When Mg2Ni3N (space group R-3m) is calculated with r2SCAN, the density of states within about 0.2 eV of the Fermi level is 0.504 states/eV per atom, the shear modulus (Hill average) is 53.45 GPa, the Young's modulus (Hill average) is 142.5 GPa, the elastic constant C11 is 240.5 GPa, the elastic constant C12 is 108.2 GPa and the elastic constant C13 is 85.30 GPa.
When In2BP2As (space group #119) is calculated with LDA, the density of states within about 0.2 eV of the Fermi level is 0.065 states/eV per atom, the shear modulus (Hill average) is 34.69 GPa, the Young's modulus (Hill average) is 91.69 GPa, the elastic constant C11 is 124.2 GPa, the elastic constant C12 is 56.36 GPa and the elastic constant C13 is 66.60 GPa.
When D022 titanium trialuminide (+1% uniaxial strain parallel to [110]) is calculated with PBE, the density of states within about 0.2 eV of the Fermi level is 0.461 states/eV per atom, the mean Fermi velocity is 4.444 10⁵ m/s, the energy relative to the unstrained cell is 1.053 meV/atom and the uniaxial stress, positive in tension is 2.455 GPa.
We ran PBEsol on YAuGa (space group #194) and found that its density of states within about 0.2 eV of the Fermi level is 0.449 states/eV per atom, its shear modulus (Hill average) is 52.62 GPa, its Young's modulus (Hill average) is 134.0 GPa, its Drude plasma energy (mean over directions) is 5.197 eV, its Drude plasma energy (in the basal plane) is 4.293 eV and its Drude plasma energy (along c) is 6.646 eV.
We ran PBEsol on sudburyite (PdSb) (space group P63/mmc) and found that its density of states within about 0.2 eV of the Fermi level is 0.466 states/eV per atom, its mean Fermi velocity is 7.599 10⁵ m/s, its shear modulus (Hill average) is 34.51 GPa, its Young's modulus (Hill average) is 94.62 GPa, its elastic constant C11 is 159.6 GPa and its elastic constant C12 is 114.4 GPa.
We ran LDA on HfRh2In (space group #225) and found that its density of states within about 0.2 eV of the Fermi level is 0.831 states/eV per atom and its mean Fermi velocity is 3.403 10⁵ m/s.
When RuCuNb2 (space group #123) is calculated with PBEsol, the density of states within about 0.2 eV of the Fermi level is 0.791 states/eV per atom, the mean Fermi velocity is 3.315 10⁵ m/s, the shear modulus (Hill average) is 53.78 GPa, the Young's modulus (Hill average) is 148.6 GPa, the elastic constant C11 is 269.7 GPa and the elastic constant C12 is 174.8 GPa.
We ran PBEsol on CaPd2Si2 (space group I4/mmm) and found that its density of states within about 0.2 eV of the Fermi level is 0.520 states/eV per atom, its shear modulus (Hill average) is 46.45 GPa, its Young's modulus (Hill average) is 123.1 GPa, its elastic constant C11 is 173.5 GPa, its elastic constant C12 is 69.47 GPa and its elastic constant C13 is 96.87 GPa.
When TiVC2 (space group P4/mmm) is calculated with PBE, the density of states within about 0.2 eV of the Fermi level is 0.434 states/eV per atom and the mean Fermi velocity is 4.252 10⁵ m/s.
When dipalladium silicide (space group #225) is calculated with PBEsol (remark: doubtful), the density of states within about 0.2 eV of the Fermi level is 0.579 states/eV per atom, the mean Fermi velocity is 5.601 10⁵ m/s and the resistivity times mean free path, ρλ (mean over directions) is 8.080 10⁻¹⁶ Ω m².
When rock salt scandium monosulphide is calculated with r2SCAN, the density of states within about 0.2 eV of the Fermi level is 0.515 states/eV per atom and the mean Fermi velocity is 7.507 10⁵ m/s.
When BeSnS2 (space group P-4m2) is calculated with LDA, the density of states within about 0.2 eV of the Fermi level is 0.293 states/eV per atom and the mean Fermi velocity is 3.864 10⁵ m/s.
When CdAg2S2 (space group #164) is calculated with LDA (remark: doubtful), the density of states within about 0.2 eV of the Fermi level is 0.039 states/eV per atom.
We ran PBEsol on NaCl-type scandium monoantimonide and found that its density of states within about 0.2 eV of the Fermi level is 0.185 states/eV per atom, its mean Fermi velocity is 6.807 10⁵ m/s, its shear modulus (Hill average) is 37.00 GPa, its Young's modulus (Hill average) is 94.84 GPa, its elastic constant C11 is 170.3 GPa and its elastic constant C12 is 23.41 GPa.
When OsSe2 (space group P42/mnm) is calculated with r2SCAN, the density of states within about 0.2 eV of the Fermi level is 0.313 states/eV per atom.
When AuCu3-type lanthanum tristannide is calculated with revPBE (remark: doubtful), the density of states within about 0.2 eV of the Fermi level is 0.621 states/eV per atom and the mean Fermi velocity is 5.936 10⁵ m/s.
We ran PBEsol on LaZn (space group #221) ((110) plane strained biaxially by -1.5%, remaining dimensions unchanged) and found that its density of states within about 0.2 eV of the Fermi level is 0.977 states/eV per atom, its mean Fermi velocity is 4.587 10⁵ m/s, its Drude plasma energy (mean over directions) is 5.272 eV, its resistivity times mean free path, ρλ (mean over directions) is 10.22 10⁻¹⁶ Ω m², its energy relative to the unstrained cell is 4.585 meV/atom and its mean in-plane stress, positive in tension is -2.074 GPa.
When rutile iridium dioxide ((001) plane strained biaxially by +2.4%, remaining dimensions unchanged) is calculated with PBE, the density of states within about 0.2 eV of the Fermi level is 0.521 states/eV per atom.
We ran r2SCAN on NbTiN2 (space group #160) and found that its density of states within about 0.2 eV of the Fermi level is 0.532 states/eV per atom and its mean Fermi velocity is 4.233 10⁵ m/s.
We ran revPBE on NiAs-type IrSn and found that its density of states within about 0.2 eV of the Fermi level is 0.377 states/eV per atom and its mean Fermi velocity is 8.168 10⁵ m/s.
When Li2AuSn (space group #216) is calculated with TPSS, the density of states within about 0.2 eV of the Fermi level is 0.254 states/eV per atom and the mean Fermi velocity is 10.61 10⁵ m/s.
When MoRuNiAl (space group #99) is calculated with SCAN, the density of states within about 0.2 eV of the Fermi level is 0.703 states/eV per atom, the mean Fermi velocity is 3.874 10⁵ m/s, the Drude plasma energy (mean over directions) is 4.940 eV, the Drude plasma energy (in the basal plane) is 5.469 eV, the Drude plasma energy (along c) is 3.662 eV and the resistivity times mean free path, ρλ (mean over directions) is 8.835 10⁻¹⁶ Ω m².
We ran r2SCAN on SrRh2Ge2 (space group #139) and found that its density of states within about 0.2 eV of the Fermi level is 0.273 states/eV per atom.
When B2 nickel monoaluminide is calculated with PBE, the density of states within about 0.2 eV of the Fermi level is 0.432 states/eV per atom and the mean Fermi velocity is 6.806 10⁵ m/s.